Simulation summary

the aqueous cleavage of the Si-N bond of Si(NH2)2F-NHSiH3 (a cluster model of silicon nitride) by HF with HCl, 3 further explicit waters, etchant at 1 mol/L, its parts already together, associative path by LC-ωPBE-D3(BJ)/SMD//B3LYP-D4 (remark: this method missed its lab check; probably overstates the barrier, as another protonated group would leave first; ωB97M-V's Si-N barriers are far below those from measured etch rates) => maximum Gibbs energy rise from the reactants or any minimum to a later transition state at 25 °C 39.0 kJ mol⁻¹, log10(k_Eyring/s⁻¹) per bond at 25 °C with 1 mol/L pre-associated etchant 6.0
the aqueous cleavage of the Al-Sb bond of Al(OH)2(H2O)-SbH2 (a cluster model of AlSb) by HCl, 3 further explicit waters, etchant at 1 mol/L, its parts already together, a path on which the metal first binds the new group by ωB97M-V/SMD//B3LYP-D4 (remark: this method missed its lab check; the metal has fewer neighbors than in many solids, so may react far more easily than its film; the metal may hold too few waters; ωB97M-V's barriers on metals are below measured ones) => maximum Gibbs energy rise from the reactants or any minimum to a later transition state at 25 °C 32.0 kJ mol⁻¹, log10(k_Eyring/s⁻¹) per bond at 25 °C with 1 mol/L pre-associated etchant 7.2
the aqueous cleavage of the Ga-Sb bond of GaCl2(H2O)-SbH2 (a cluster model of GaSb) by OH⁻, 3 further explicit waters, etchant at 1 mol/L, hydrolysis by ωB97M-V/C-PCM//B3LYP-D4 (remark: this method missed its lab check; the metal has fewer neighbors than in many solids, so may react far more easily than its film; the metal may hold too few waters; ωB97M-V's barriers on metals are below measured ones) => maximum Gibbs energy rise from the reactants or any minimum to a later transition state at 25 °C 169.2 kJ mol⁻¹, per-bond log10 TST rate (rate in s⁻¹) for 1 M etchant at T = 25 °C -16.9
oxidation of the Si–H bond in the silicon cluster model Si(SiH3)(OH)2–H by peracetic acid in water, +3 explicit H2O, 1 M etchant, 1-step oxidation, alternative to the lowest route found by PBE0-D3(BJ)/SMD//B3LYP-D4 (remark: this method missed its lab check) => maximum Gibbs energy rise from the reactants or any minimum to a later transition state at 25 °C 92.6 kJ mol⁻¹
Si(OH)2F–OSiH3 + H3O⁺(aq) (Si–O acid hydrolysis, SiO2 cluster model), no further explicit waters, etchant at 1 mol/L, associative path by ωB97M-V/C-PCM//B3LYP-D4 (remark: this method missed its lab check; with so few waters the separated reactants lie too high, so the etchant seems too reactive) => maximum Gibbs energy rise from the reactants or any minimum to a later transition state at 25 °C 69.5 kJ mol⁻¹, per-bond log10 TST rate (rate in s⁻¹) for 1 M etchant at T = 25 °C 0.6
aqueous cleavage of the Ga-O bond of Ga(OH)2(H2O)-OZn(OH)(H2O)2 (a cluster model of an oxide of In, Ga, Zn or Sn, such as IGZO or ITO) by OH⁻, hydrolytic pathway, 1 M etchant, 3 added explicit waters by r2SCAN-D4/SMD//B3LYP-D4 (remark: this method missed its lab check; the metal has fewer neighbors than in many solids, so may react far more easily than its film; the metal may hold too few waters; ωB97M-V's barriers on metals are below measured ones; forms with a further bridge, which can be much lower, were left out) => maximum Gibbs energy rise from the reactants or any minimum to a later transition state at 25 °C 36.2 kJ mol⁻¹, per-bond log10 TST rate (rate in s⁻¹) for 1 M etchant at T = 25 °C 6.5
wet-etch reaction in which aqueous HF2⁻ breaks the Si-Si bond of silicon modeled as a Si(SiH3)(OH)F-SiH3 cluster, 3 additional explicit waters, etchant concentration 1 mol/L, associative mechanism, alternative to the lowest-energy path located by ωB97M-V/C-PCM//B3LYP-D4 (remark: this method missed its lab check) => maximum Gibbs energy rise from the reactants or any minimum to a later transition state at 25 °C 51.7 kJ mol⁻¹
SiF3–CH3 + HF·H3O⁺ (aqueous Si–C cleavage, low-k OSG cluster model), 3 additional explicit water molecules, 1 M preassociated etchant, associative pathway by ωB97M-V/SMD//B3LYP-D4 (remark: this method missed its lab check) => maximum Gibbs energy rise from the reactants or any minimum to a later transition state at 25 °C 151.5 kJ mol⁻¹, log10(k_Eyring/s⁻¹) per bond at 25 °C with 1 mol/L pre-associated etchant -13.7
aqueous Si-F bond hydrolysis in the fluorinated SiO2 cluster model Si(OSiH3)3-F with HF assistance, 3 additional explicit waters, etchant concentration 1 mol/L, associative mechanism, alternative to the lowest-energy path located by ωB97M-V/C-PCM//B3LYP-D4 (remark: this method missed its lab check) => maximum Gibbs energy rise from the reactants or any minimum to a later transition state at 25 °C 96.0 kJ mol⁻¹
Si-N cleavage reaction in silicon nitride wet etching by aqueous H2F3⁻ (model cluster Si(NHSiH3)2F-NHSiH3), associative pathway, 3 additional explicit waters, etchant concentration 1 mol/L by r2SCAN-D4/SMD//B3LYP-D4 (remark: this method missed its lab check; ωB97M-V's Si-N barriers are far below those from measured etch rates) => maximum Gibbs energy rise from the reactants or any minimum to a later transition state at 25 °C 33.2 kJ mol⁻¹, per-bond log10 TST rate (rate in s⁻¹) for 1 M etchant at T = 25 °C 7.0
aqueous cleavage of the Si-O bond of SiF3-OSi(CH3)3 (a cluster model of a silylated oxide or low-k film) by water, associative reaction in pure water with 3 more waters included explicitly by LC-ωPBE-D3(BJ)/SMD//B3LYP-D4 (remark: this method missed its lab check; a lower path may exist) => maximum Gibbs energy rise from the reactants or any minimum to a later transition state at 25 °C 69.9 kJ mol⁻¹, log10 of the reaction rate per bond in 1/s from the Eyring equation for pure water at 25 °C 0.6
Si-N bond breaking in silicon nitride (modeled by the cluster Si(NHSiH3)3-NH2) by H2O with assistance from F⁻ in aqueous solution, associative pathway, 3 additional explicit waters, etchant concentration 1 mol/L by PBE0-D3(BJ)/SMD//B3LYP-D4 (remark: this method missed its lab check; ωB97M-V's Si-N barriers are far below those from measured etch rates) => maximum Gibbs energy rise from the reactants or any minimum to a later transition state at 25 °C 99.6 kJ mol⁻¹, per-bond log10 TST rate (rate in s⁻¹) for 1 M etchant at T = 25 °C -4.6